At the PBE0-D3(BJ)//ωB97X-D3(BJ) level, gaseous PH2(OH) (name: hydroxyphosphine) (remark: not checked against measurements) shows an ionisation energy (vertical) of 9.86 eV and an adiabatic IP of 9.04 eV.

At the ωB97X-D3(BJ) level, gaseous Ti(CH3O)F3 shows a molecular dipole moment of 3.62 D.

At the ωB97X-D3(BJ) level, the first-order saddle point on the gas-phase potential energy surface for Si(OCH3)3(CH2CH2CH3) + Si(NH2)4 → Si(NH2)(OCH3)2(CH2CH2CH3) + Si(NH2)3(OCH3) (singlet path, step 2 of 2; second reactant: a molecular model of an amino group; surface modeled: silicon nitride) shows a r_Si–O (bond cleaved in the reaction) of 2.63 angstrom, a Mayer bond order (MBO) of the Si–O bond cleaved during the reaction of 0.10, a r_Si–N (bond cleaved in the reaction) of 2.13 angstrom, a Mayer bond order (MBO) of the Si–N bond cleaved during the reaction of 0.48, a d(Si–N) for the bond formed by the reaction of 1.77 angstrom and a Si-N Mayer bond order (bond formed by the reaction) of 1.02.

At the HSE06 ΔSCF on r2SCAN geometries level, a Ga atom (neighbours O at 1.80, 1.85, 1.87 and 1.99 Å; nearest metal Zn at 2.86 Å; 2.53 Å from the defect) at an O vacancy (charge +2; the missing O was bonded to 1 In, 1 Ga and 1 Zn; nearest metals In at 1.8 Å, Zn at 2.1 Å, Ga at 2.5 Å, Zn at 2.8 Å and Zn at 3.1 Å) in a-InGaZnO4 (low density, 5.24 g/cc) (remark: not checked against measurements; a learned potential made the glass; includes a lasting rearrangement of the glass; without the cell's charged background, about 0.2 eV higher per unit of positive charge) shows a Ga 2p core-level shift (CLS) from the mean Ga binding energy in the pristine film of 0.50 eV.

At the r2SCAN+rVV10 level, atomic N adsorbed on β-Si3N4(0001) with 6.0 F and 6.0 NH per nm² (coverage 0.67 per nm²) (remark: not checked against measurements; a bond of the surface opens) shows an adsorption energy (negative if bound) of -1.31 eV and an energy of adsorption from half an isolated N2 molecule of 3.48 eV.

According to r2SCAN+rVV10//rev-vdW-DF2, the surface reaction Mo(NH2)Cl2(ads) + H(ads) → Mo(NH2)Cl(ads) + HCl(ads) on Mo/N-terminated β-Mo2N(001) (remark: this method puts whole depositions too far uphill; the program warned about an electronic state) has a reaction energy E_rxn, non-interacting separate adsorbates of 1.91 eV.

According to r2SCAN+rVV10, an N atom (in a molecule with no bond to the surface; bonded to H and 2 C) of intact adsorbed pyrrole on amorphous SiO2 with 4.1 OH per nm² (coverage 0.69 per nm²) (remark: one small patch, and a learned potential made the glass; the surface is metastable, as it has a lower form) has a N-H bond distance of 1.01 angstrom, a N-C bond distance of 1.36 angstrom and a perpendicular height above the outermost heavy atom of the adsorbate-free substrate of -0.8 angstrom.

According to ωB97M-V//ωB97X-D3(BJ), gas-phase elimination of an atomic hydrogen anion from MoHF5⁻ to leave MoF5 (remark: not checked against measurements) has a reaction energy for dissociation at 0 K of 4.12 eV.

According to r2SCAN with spin–orbit coupling + Boltzmann transport with a constant mean free path, MnP-type WP (Pnma) (r2SCAN structure, axes b < a < c) (remark: the same calculation in r2SCAN missed its lab check; so anisotropic that a polycrystal's value can lie far from the mean) has an ordinary low-field Hall coefficient RH for B ∥ a at 295 K (negative for electrons) of -3.27 ×10⁻¹⁰ m³/C, an ordinary Hall effect (OHE) coefficient in a weak b-axis magnetic field at 295 K (negative for electrons) of -6.70 ×10⁻¹⁰ m³/C, a RH (ordinary, B → 0, B ∥ c, T = 295 K, negative if electron-like) of 2.91 ×10⁻¹⁰ m³/C and an ordinary RH at 295 K (low-field limit, directional average, negative if electron-like) of -2.35 ×10⁻¹⁰ m³/C.

According to r2SCAN, an O atom (bonded to 2 In and 2 Zn; 3.88 Å from the defect) at an O vacancy (charge 0; the missing O was bonded to 1 In and 3 Zn; nearest metals Zn at 1.7 Å, Zn at 1.9 Å, In at 2.2 Å, Zn at 2.4 Å and Zn at 3.1 Å) in In-Zn-O in the amorphous phase (In:Zn at. ratio 1:3) (remark: such values missed their lab check; a learned potential made the glass; it may ionize in a larger cell) has an electric quadrupole coupling constant C_Q of the O-17 nucleus of 3.47 MHz and a quadrupolar asymmetry parameter ηQ of 0.47.

According to PBEsol ΔSCF on r2SCAN geometries, the O_i–B_Ge complex in zincblende Si0.5Ge0.5 (F-43m, no. 216) (an ordered alloy, charge -1, atom: O with 1 B at 1.41 Å and 1 Si at 1.59 Å, part of the defect) (remark: such values missed their lab check; one k-point can split like atoms by about 0.3 eV) has an O 1s core-level binding energy shift relative to interstitial O in charge state 0 of 0.25 eV.

At the rev-vdW-DF2 level, NH2 overlayer on Rh(111) (1.01 nm² cell) (remark: at best metastable in rev-vdW-DF2) shows an average formation energy per adsorbate at a coverage of 12.9 nm⁻², relative to gas-phase NH3 and H2 of 0.18 eV.

According to LDA on r2SCAN+rVV10 geometries, the Pt(001)/P4mm-PbTiO3(001)/Pt(001) junction in short circuit (17 cation planes thick, ending in PbO, fcc Pt strained to fit the film, abrupt single-domain model, with La in place of all the outermost cations at its top interface) (remark: not checked against measurements; carriers spilled into the film in r2SCAN+rVV10, so barriers and fields reflect a pinned band edge, not the interface; a band edge is near the Fermi level in r2SCAN+rVV10, so carriers may spill into the film) has an average electron barrier of the two contacts, poled up minus poled down of -0.84 eV.

At the r2SCAN+rVV10 level, the reaction Si-N + NH3 → Si-NH2 + H-N of one molecule with one Si-N bond in Hf2Si2O5N2 in the amorphous state (lowest found in a search over such bonds) (remark: barely checked against measurements; a learned potential made the glass; probably about 0.2 eV too low, to judge by coupled cluster on molecules; the search is unsure in glasses with a metal; a higher saddle may lie on the way) shows a TS energy (relative to the isolated molecule and bare glass) of -0.18 eV.

According to PBEsol, the solute Cd on the (111) surface of Pd (Fm-3m) (unreconstructed, with the A step (close-packed, with a square microfacet), on the vicinal (557) surface with terraces 13.4 Å wide, one Cd per 8.2 Å of step, with Cd as an adatom on the terrace, in an hcp hollow) has a height h above the ideal (unrelaxed) terrace of 2.15 angstrom and a shortest Cd-Pd interatomic distance of 2.68 angstrom.

At the CCSD(T)//ωB97X-D3(BJ) level, the gas-phase electron-impact dissociative ionization SO2H2 + e⁻ → O⁺ + S(O)H2 + 2e⁻ (remark: not checked against measurements) shows a thermodynamic threshold energy at 0 K of 17.84 eV.

At the r2SCAN level, an O atom (bonded to 2 In and 2 Ga; 2.66 Å from the defect) at interstitial H (charge -1; as H on metal; nearest metals Ga at 1.8 Å, In at 2.0 Å, Zn at 2.4 Å, In at 2.5 Å and Ga at 2.8 Å) in a-In–Ga–Zn–O with cation ratio In:Ga:Zn = 3:2:1 (remark: such values missed their lab check; a learned potential made the glass; usually not the lowest form at this charge; includes a lasting rearrangement of the glass; the sign means little, as η is near 1) shows an electric quadrupole coupling constant C_Q of the O-17 nucleus of -2.31 MHz and a quadrupolar asymmetry parameter ηQ of 1.

At the r2SCAN on PBEsol geometries level, randomly placed Os atoms on Al sites in Os2Al3 (I4/mmm) (6.0 per 100 lattice sites, or 10% of the Al sites, begun with parallel moments) (remark: some moments ended antiparallel, which may not be the lowest order; this functional tends to overestimate metals' moments) shows a mean absolute local magnetic moment of 0.04 μ_B and a max. abs. site magnetic moment of 1.43 μ_B.

According to one-shot HSE06 on r2SCAN+rVV10 orbitals and geometries, a free-standing (101) film of 8 cation layers cut from tetragonal (P42/nmc) ZrO2 (indexed on a 3.6 × 3.6 × 5.2 Å cell, with 4 H2O taken up on each face per 45 Å² cell) (remark: not checked against measurements; sensitive to the arrangement of H; the k-mesh can miss a band edge) has an E_vac − E_CBM(bulk) averaged over both faces of 0.81 eV.

At the scalar-relativistic r2SCAN level, an isolated pair of neutral Mn and Ta atoms (lowest electronic state found, spin-unrestricted) (remark: spin-contaminated, so the true ground state's may differ) shows a Nα − Nβ at R = 1.2 Å of 0.00, a Nα − Nβ at R = 1.8 Å of 0.00 and a Nα − Nβ at R = 2 Å of 0.00.

According to r2SCAN+rVV10, a cluster of 4 Co atoms on a WSe2 monolayer (lowest heaped or upright form) has a shortest Co-Co distance in the cluster of 2.29 angstrom, a shortest distance to a surface Se atom of 2.21 angstrom, an overall charge state of the cluster from Bader charge analysis of 0.58 e, a net Hirshfeld spin moment of the cluster of 6.1 μ_B and a cluster/support interaction energy with the isolated cluster kept at its adsorbed geometry (positive for attraction) of 2.78 eV.

At the PBEsol ΔSCF on r2SCAN geometries level, a W_Mo center in molybdenite (MoS2) (P6_3/mmc, no. 194) (2H polytype, at the measured lattice, charge 0, atom: S with 1 W at 2.40 Å and 2 Mo at 2.41 Å, 2.4 Å from the defect) (remark: such values missed their lab check, which had only other elements) shows a S 2p XPS chemical shift relative to the defect-free host of 0.05 eV.

According to scalar-relativistic CCSD(T), the isolated neutral Mo–Bi diatomic system (lowest electronic state found, head-on collision, by centre-of-mass energy) (remark: not checked against measurements) has a closest-approach distance at 300 eV of 1.003 angstrom, a closest-approach distance at 1000 eV of 0.750 angstrom and a closest-approach distance at 3000 eV of 0.547 angstrom.

According to r2SCAN+rVV10, w-GaN:B with B at 8.33% of cation sites ((0001) film at +1% biaxial strain, one quasi-random Ga44B4N48 cell, lowest unconstrained path found for polarization reversal in 48 formula units) has a V‡ per cation site of 22.32 Å³, a c/a (TS) of 1.639 and a computed energy gap (at the transition state) of 2.23 eV.

At the DD-RSH-CAM level, a Sn_Sb center in AlSb (remark: may be too deep; a lower state may be missing; this method missed its lab check on levels) shows an E_ZPL (electron capture, initial charge 0) of 1.50 eV, a structural relaxation energy after a defect of charge 0 captures an electron of 0.17 eV, an average phonon energy ⟨ħω⟩ for electron trapping at a defect of charge 0 of 35 meV, a Huang–Rhys factor S (lower bound, electron capture, q = 0) of 4.8, a classical nonradiative multiphonon (NMP) barrier for electron capture in charge state 0 of 2.66 eV and a PL band maximum ħω_max for radiative capture of a CBM electron in charge state 0 of 1.34 eV.

According to r2SCAN (VASP), Al on In's site at the intrinsic stacking fault on (111) in InSb (F-43m) (charge 0) has a relaxation volume Ω_rel in the bulk-like region distant from the fault of -13.8 Å³.

At the DD-PBE0 on HSE06 geometries level, Co on Si's site in 4H-SiC (P63mc) (4H polytype, charge 0, spin 1/2, on the hexagonal site of Si, about Cs symmetry, nucleus: Si with 4 C at 1.88 to 1.90 Å, 3.06 Å from the atom with the most spin, mean of 4 alike) (remark: may be spin-contaminated; the isotropic part lacks core polarization) shows a ²⁹Si Fermi contact term of -6.73 MHz and a ²⁹Si anisotropic HFCC A_aniso (A∥ = A_iso + 2A_aniso) of -0.52 MHz.

According to HSE06 ΔSCF on r2SCAN+rVV10 geometries, a surface Hf atom (bonded to 5 O, and to F of the adsorbate; 1.1 Å below the adsorbate-free surface's top heavy atom) beside reacted F2 (split into 2 × F (on Hf)) on bare monoclinic HfO2(-111) (coverage 0.76 per nm²) (remark: its lab check passed, but had no case like this; its calibration, in a metal, may not carry over; other products may be lower; less sure for a transition metal in a compound) has a Hf 4f7/2 core-level binding energy (CLBE, from the surface's pre-adsorption vacuum level, aligned to one measured peak) of 21.79 eV.

At the ωB97M-V/SMD//B3LYP-D4 with no outer waters level, aqueous [Sn(C3H4N2)(OH)(H2O)2]⁺ (distorted seesaw, singlet, ligand bound by 1 ring N, protonated at ring N; ligand, in any protonation state: pyrazole) shows a Wiberg bond index (WBI) for Sn–N(ligand ring) of 0.44, a WBI(Sn–OH) of 0.64, a WBI_min(Sn–OH2) of 0.21 and a highest WBI among the Sn–H2O bonds of 0.22.

According to r2SCAN, the In_Si–Au_Si complex in Si (net spin 2 μB at charge 0 and 1 μB at charge -1) (remark: the spin is unsure; a lower electronic state was found; such values missed their lab check) has a Franck–Condon relaxation energy in charge state 0 after a vertical transition from charge state -1 of 0.11 eV, a Huang-Rhys parameter for charge state 0, from the relaxed geometry of charge state -1 of 7.7, a 1D effective phonon energy ħΩ, charge 0, 0/-1 CCD of 14 meV, a Franck–Condon relaxation energy in charge state -1 after a vertical transition from charge state 0 of 0.08 eV, a Huang-Rhys parameter for charge state -1, from the relaxed geometry of charge state 0 of 6.1 and a 1D effective phonon energy ħΩ, charge -1, 0/-1 CCD of 14 meV.

According to DD-PBE0 on HSE06 geometries, a B_Mg center in MgO (charge 0, spin 1/2, about C3v symmetry, nucleus: Mg with 6 O at 1.96 to 2.13 Å, 4.7 Å from the atom with the most spin, mean of 3 alike) (remark: the isotropic part lacks core polarization) has a ²⁵Mg isotropic hyperfine coupling constant of -2.65 MHz and a b(²⁵Mg) = (A∥ − a)/2 of -0.17 MHz.

According to r2SCAN, an O atom (bonded to 1 In and 2 Ga; 3.21 Å from the defect) at an O vacancy (charge +2; the missing O was bonded to 1 In and 2 Ga; nearest metals Ga at 1.8 Å, Ga at 2.2 Å, In at 2.7 Å, Ga at 3.5 Å and Ga at 3.5 Å) in In-Ga-O in the amorphous phase (In:Ga at. ratio 1:2) (remark: such values missed their lab check; a learned potential made the glass; includes a lasting rearrangement of the glass) has an electric quadrupole coupling constant C_Q of the O-17 nucleus of 6.34 MHz and a quadrupolar asymmetry parameter ηQ of 0.16.